DFT results

PBEsol on HSE06 geometries predicts that the Ge–Mn complex ($\mathrm{Ge_{Ga}}$–$\mathrm{Mn_{Ga}}$) in gallium nitride (charge 0, spin 5/2, about C1 symmetry, nucleus: Ga with 4 N at 1.91 to 1.96 Å, 3.18 Å from the atom with the most spin, the lower in isotropic coupling's size of 2 such) (remark: the isotropic part lacks core polarization) has an isotropic hf interaction constant a of ⁶⁹Ga of 11.6 MHz and a Ga-69 dipolar hyperfine constant A$_{dip}$ (A∥ = A$_{iso}$ + 2A_dip) of 0.68 MHz. r²SCAN on HSE06 geometries gives substitutional Te on the O site in β-gallium oxide (C2/m, no. 12) (charge +1, spin 1/2, on the O site with 3 Ga at a mean 1.91 Å, about Cs symmetry, nucleus: Ga with 3 O at 1.82 to 1.83 Å and 1 Te at 2.51 Å, 2.51 Å from the atom with the most spin) (remark: this charge is never the stable one; the isotropic part lacks core polarization; in a test radical the isotropic part was over 25% off the all-electron value) an isotropic hf interaction constant a of ⁶⁹Ga of -33.4 MHz and a Ga-69 dipolar hyperfine constant A$_{dip}$ (A∥ = A$_{iso}$ + 2A_dip) of -0.81 MHz.